Calculated properties

Task: estimate the HSEsol result for Cd3HgS2Te2 (#156) (+1% uniaxial strain parallel to [0001]).
Answer: theoretical lowest direct bandgap 0.407 eV, strain energy 0.104 meV atom⁻¹ and uniaxial stress (tension positive) 0.652 GPa

Task: estimate the r2SCAN result for MgZn3SSe3 (#25).
Answer: theoretical energy gap 2.26 eV

Q: What does r2SCAN+D3(BJ)-ATM give for Mg2SnGeN4 (#31) (remark: doubtful)?
A: The hole effective mass m_h* harmonically averaged over directions is 0.746 m_e.

Task: estimate the HSE06 result for Pd2PtAu (#123).
Answer: C44 68.63 GPa

Task: estimate the PET-OMat-S (machine-learned potential) result for KLi2Ag2NBr2 (#166).
Answer: C44 8.25 GPa, maximum phonon frequency at Γ (simulation cell) 624.7 1/cm, Voigt-Reuss-Hill Poisson ratio ν_VRH 0.396, longitudinal wave velocity of the polycrystalline aggregate 3.067 km s⁻¹, S-wave velocity of the polycrystalline material 1.273 km s⁻¹ and Debye temperature from elastic constants 155.8 K

Task: estimate the r2SCAN+SOC result for Hf5ZrGa2N2 (#38).
Answer: formation energy per atom -1.14 eV/atom

Task: estimate the MACE-MPA-0 (machine-learned potential) result for Ga2AlP2As (#164).
Answer: wavenumber of the lowest-lying optical phonon at the Brillouin zone centre (negative if imaginary) 83.11 1/cm

Task: estimate the r2SCAN+rVV10 result for Cd3GeI8 (#166) (+1% biaxial strain parallel to (0001)).
Answer: wavenumber of the lowest-lying optical phonon at the Brillouin zone centre (negative if imaginary) 37.28 1/cm

Q: What does PBEsol give for MgZn2O3 (#119) (5 GPa) (remark: without LO-TO splitting)?
A: The maximum zone-center phonon frequency (no LO-TO splitting) is 602 1/cm.

Task: estimate the PBEsol result for La3Pt6CuAu2 (#12).
Answer: N(E) within ~0.4 eV of E_F 0.313 states/eV per atom, Hill shear modulus 27.59 GPa, aggregate Young's modulus Y (VRH) 77.88 GPa, maximum phonon frequency at Γ (simulation cell) 170.6 1/cm, energy relative to the composition-weighted average of LaPt2Au and LaPt2Cu in their P4/mmm forms 3.551 meV atom⁻¹ and Voigt-Reuss-Hill Poisson ratio ν_VRH 0.411

Task: estimate the LDA result for RbMg4P2As (#123) (+3.6% uniaxial strain parallel to [100]).
Answer: cell volume per atom 24.2 Å^3/atom

Q: What does PBEsol give for B5Bi2As2Sb (#160)?
A: The cell volume per atom is 17.0 Å^3/atom.

Task: estimate the HSE03 result for Mn4Rh4Bi3Sb (#215).
Answer: net spin moment 1.39 Bohr magnetons per atom

Q: What does r2SCAN give for Ti2Ni2InBi (#122) (remark: doubtful)?
A: The average electron effective mass is 0.82 m_e.

Task: estimate the HSE06+D3 result for orthorhombic SiS2 (#72) (-1.5% uniaxial strain parallel to [100]).
Answer: maximum first-shell bond length around sulfur 2.125 angstrom and mean lateral strain ε_lat 0.433 %

Q: What does r2SCAN+rVV10 give for TiMoN (#129)?
A: The cell volume per atom is 11.7 Å^3/atom.